First-principles data

Compound, Theory, Remark, Si-F distance in the transition state (breaking bond) [Å], Magnitude of the transition state's imaginary frequency (rigid slab) [cm-1], Net Bader charge on the adsorbate in the transition state [e], Zero-point correction to the forward barrier [eV]
elementary step SiF3CH3* → SiF2CH3* + F* on the Si-terminated (210) surface of HfSi (cell with b < c < a), rev-vdW-DF2, DFT didn't follow the whole path, 2.22, 73, -0.83, -0.05
SiF3CH3* → SiF2CH3* + F* on the Mo/Si-terminated (110) surface of tetragonal MoSi2, rev-vdW-DF2, DFT didn't follow the whole path, 1.70, 99, -0.33, -0.04
decomposition of surface-bound SiH2F2 to surface-bound SiH2F and F on Si-terminated ZrSi2(021) (c < a < b), rev-vdW-DF2, DFT didn't follow the whole path, 2.01, 123, -0.71, -0.06
the reaction SiFCH3* → SiCH3* + F* on Co/Si-terminated CoSi2(110), rev-vdW-DF2, -, 1.97, 113, -0.31, -0.03